DFT results

Crystal & Case & Functional & Remark & Result \\
\hline
a 2-atom Rh cluster on α-cristobalite SiO2(101) with 2.4 OSiMe3 and 2.4 OH per nm² & lowest form found, unreacted with the surface & GGA-PBEsol & the same calculation in r2SCAN+rVV10 missed its lab check; an atom lies within the surface; may include a change of the surface itself; rests on an intact structure that is metastable against reacting with the surface; a cluster changed between flat and heaped in this method; the flat form isn't level & binding energy per atom relative to isolated adatoms (positive = bound) 0.64 eV; adatom detachment energy (one atom, final state an isolated adatom) 1.27 eV \\
a 3-atom Ag cluster on bare TiN(100) & lowest form found, unreacted with the surface & RPBE & the same calculation in r2SCAN+rVV10 missed its lab check & binding energy per atom relative to isolated adatoms (positive = bound) 0.31 eV; E/atom above the bulk metal 0.75 eV; energy released per atom on forming the adsorbed cluster from free gas-phase atoms (positive if exothermic) 1.26 eV \\
6-atom Ag cluster on CH$_3$-terminated Si(111), with one CH$_3$ per top-layer Si atom & lowest-energy structure found, unreacted with the surface & HSE06+D3(BJ)//r²SCAN+rVV10 & the same calculation in r2SCAN+rVV10 missed its lab check & binding energy per atom relative to isolated adatoms (positive = bound) 1.30 eV; energy released per atom on forming the adsorbed cluster from free gas-phase atoms (positive if exothermic) 1.55 eV; ΔE of fission into supported clusters of size 4 and 2 2.14 eV \\